{"formula": "B4 Ga2 Ti3", "sg": "P-6m2, #187", "xc": "DFT-r2SCAN", "net magnetic moment [μB per atom]": 0.0}
{"formula": "Ge1 Sr1 Zn1", "sg": "P63/mmc, #194", "xc": "DFT-r2SCAN", "formation energy [eV per atom]": -0.6}
{"formula": "Al1 C2 Cl1 Nb2 Sc2", "sg": "R-3m, #166", "xc": "DFT-r2SCAN", "volume [Å³ per atom]": 16}
{"formula": "MnGa3Nb11WO36", "sg": "P1", "case": "(110) surface", "xc": "DFT-r2SCAN", "surface energy [J/m²]": 0.7}
{"formula": "Cd1 Cu2 Mg3 Rh2 Sb4", "sg": "Pm, #6", "case": "(100) face", "xc": "RPBE", "adsorption energy of CO by RPBE [eV]": -1.25}
{"formula": "C1 N4 Ti1 Zr4", "sg": "I4/m, #87", "xc": "DFT-r2SCAN", "volume [Å³ per atom]": 12}
{"formula": "In2 Mg1 Se4", "sg": "Imma, #74", "xc": "r2SCAN+rVV10", "net magnetic moment [μB per atom]": 0.0}
{"formula": "Be2 Cd1 Mg1 Te4", "sg": "Pc, #7", "xc": "derived from a search for surface states (r2SCAN+rVV10)", "remark": "may differ on a face or cut of like energy", "share of the crystal's semilocal gap that the face keeps [%]": 94}